{"compound": "Na₂Al₂SiGe", "space_group": "No. 99", "method": "PBE", "electronic density of states near the Fermi level (within about 0.4 eV) [states/eV per atom]": 0.160}
{"compound": "Au₂AgSn intermetallic", "space_group": "No. 187", "system": "(112̄0) surface, 6.3 Å thin film", "method": "PET-OMat-S (machine-learned potential)", "γ_surf [J/m^2]": 0.6}
{"compound": "CdInAlO₄ (cadmium indium aluminum oxide)", "space_group": "No. 160", "system": "(112̄0) surface, 8.4 Å thin film", "method": "PBE", "conduction band minimum below the vacuum level [eV]": 4.7}
{"compound": "Si₂GeO₆", "space_group": "No. 5", "system": "neutral F at an interstitial site (Fᵢ), supercell of 36 atoms", "method": "PBE", "max. displacement of host atoms [Å]": 0.569}
{"compound": "ordered Sn₀.₅Ge₀.₅S₂", "system": "neutral Ge vacancy (V(Ge)) in a sheet, supercell of 24 atoms", "method": "LAK", "VBM depth below vacuum [eV]": 6.5}
{"compound": "WAl₁₂ intermetallic", "space_group": "No. 204", "system": "(001) surface, 3.8 Å thin film", "method": "PBEsol", "workfunction [eV]": 4.2}
{"compound": "Chevrel-phase Mo₆SnS₈", "system": "Se incorporated on the S sublattice (Se(S)) (3-fold site), 6.25% Se-doped", "method": "revTPSS", "remark": "doubtful", "electronic density of states near the Fermi level (within about 0.4 eV) [states/eV per atom]": 0.464}
{"compound": "Cs4I3Br", "space_group": "Im-3m", "system": "neutral O interstitial, 32-atom cell", "method": "HSE06", "computed largest eigenvalue gap in the neighborhood of the Fermi level [eV]": 4.073, "computed energy gap between occupied and unoccupied states [eV]": 4.073}
{"compound": "ordered Zr₀.₂₅Ti₀.₇₅Si₂", "space_group": "No. 38", "system": "neutral Ti vacancy (V(Ti)) (site 2 of 2), supercell of 36 atoms", "method": "r2SCAN", "electronic density of states near the Fermi level (within about 0.4 eV) [states/eV per atom]": 0.252}
{"compound": "CoPd intermetallic", "space_group": "No. 47", "method": "PET-OMat-S (machine-learned potential)", "ΔH_f [eV per atom]": 0.0}
{"compound": "ilmenite NaSbO3", "space_group": "R-3", "system": "neutral Sb vacancy, 40-atom cell", "method": "PBEsol", "total spin magnetic moment of the cell [Bohr magnetons]": 5.001, "largest atomic spin magnetic moment [Bohr magnetons]": 0.579}
{"compound": "wurtzite GaAs", "system": "Zn incorporated on the Ga sublattice (Zn(Ga)), 1/24 substitution", "method": "PET-MAD-S 1.6 (machine-learned potential)", "energy of substitution [eV]": 0.4}
{"compound": "In₆Ga₂PAs₇", "space_group": "No. 6", "system": "Zn incorporated on the Ga sublattice (Zn(Ga)) (next to 3 As and 1 P), 1/4 substitution", "method": "PBEsol", "energy of substitution [eV]": 0.7}
{"compound": "Hf2NbTa2C5", "space_group": "Imm2", "method": "PBEsol", "atomic volume [Å³/atom]": 11}
{"compound": "B2 YRh", "space_group": "No. 221", "system": "(110) surface, 9.6 Å thin film", "method": "rev-vdW-DF2", "remark": "doubtful: it includes the strain energy of another functional's geometry", "γ_surf [J/m^2]": 1.5}
{"compound": "CoB (cobalt boride)", "space_group": "No. 62", "method": "vdW-DF-cx", "remark": "doubtful", "electronic density of states near the Fermi level (within about 0.2 eV) [states/eV per atom]": 0.170}
{"compound": "HfSnGe₂O₈", "space_group": "No. 35", "system": "neutral O vacancy (V(O)) (site 4 of 4), supercell of 24 atoms", "method": "HSE06@PBE", "computed largest eigenvalue gap in the neighborhood of the Fermi level [eV]": 2.276, "computed energy gap between occupied and unoccupied states [eV]": 2.276}
{"compound": "NiCu5", "space_group": "C2/m", "system": "(010) surface, 11.3 Å film", "method": "r2SCAN", "remark": "doubtful: it includes the strain energy of another functional's geometry", "γ_surf [J/m^2]": 1.8}
{"compound": "MgCd₂Te₃ (magnesium cadmium telluride)", "space_group": "No. 156", "method": "PBE", "computed electronic band gap [eV]": 1.0}
{"compound": "InAlSe₃ (indium aluminum selenide)", "space_group": "No. 161", "system": "(112̄0) surface, 13.3 Å thin film", "method": "HSE06@PBE", "computed direct gap E_g,dir [eV]": 1.651}
{"compound": "Ag₃AsSe₄", "space_group": "No. 121", "system": "Hg incorporated on the Ag sublattice (Hg(Ag)) (site 1 of 2), 1/12 substitution", "method": "PBEsol", "energy of substitution [eV]": -0.1}
{"compound": "IrCoAl₂ intermetallic", "system": "(110) film, roughly 8 Å in thickness, outermost Al sites occupied by Ag", "method": "PW91", "net spin moment [Bohr magnetons per atom]": 0.2}
{"compound": "ordered W₀.₂₅Mo₀.₇₅Se₂", "space_group": "No. 25", "system": "neutral Se-on-Mo antisite defect (Se(Mo)) (site 1 of 3), supercell of 24 atoms", "method": "HSE06", "computed largest eigenvalue gap in the neighborhood of the Fermi level [eV]": 0.332, "computed energy gap between occupied and unoccupied states [eV]": 0.000}
{"compound": "HfTiGeSi₃", "space_group": "No. 5", "system": "(100) surface, 8.7 Å thin film", "method": "PBE", "γ_surf [J/m^2]": 1.6}